{"formula": "trigonal TaMoN2", "sg": "P321", "xc": "r2SCAN meta-GGA", "resistivity ρ at 300 K [μΩ cm]": 144.1}
{"formula": "Ca3PbF8", "sg": "Pm-3m", "case": "+1.6% biaxial strain in the (001) plane, other dimensions held", "xc": "DFT (PBEsol)", "strain energy per atom [meV per atom]": 4.333, "mean in-plane stress (negative in compression) [GPa]": 2.942}